When Rb4RaAs2 in P21/m is calculated with r2SCAN+rVV10, the density is 4.23 g/cm³, the energy above competing phases is -9 meV/atom and the cohesive energy is 2.22 eV/atom.
We ran r2SCANh on NaGeO(AsO4) in C2/c, monoclinic and found that its volume is 11.0 Å³ per atom.
We ran r2SCAN on Ca2MnFeSn2 in P4/nmm, tetragonal and found that its net magnetic moment is 0.00 μB per atom.
We ran r2SCAN on Mn4WN5 in I-4, tetragonal and found that its largest atomic moment is 3.35 μB, its magnetisation is 0.00 T, its size of the spin polarisation at Fermi level is 0.0 % and its lead of parallel spins over the best other order is -333.8 meV per magnetic atom.
When Na2B3O in Cmmm, orthorhombic is calculated with r2SCAN+rVV10, the formation energy is -0.73 eV per atom.
When BaRhTe in P63/mmc, hexagonal is calculated with PBE, the formation energy is -0.90 eV per atom.
When rhombohedral Ba2BiTaO6 (compare: mixture) is calculated with PBEsol, the volume in PBEsol is 15.53 Å³ per atom and the formation energy in PBEsol is -2.618 eV per atom.
We ran r2SCAN on K3Pt4In2 in C2/c and found that its density is 9.55 g/cm³, its energy above competing phases is 52 meV/atom, its cohesive energy is 3.67 eV/atom and its states at Fermi level is 0.34 per eV per atom.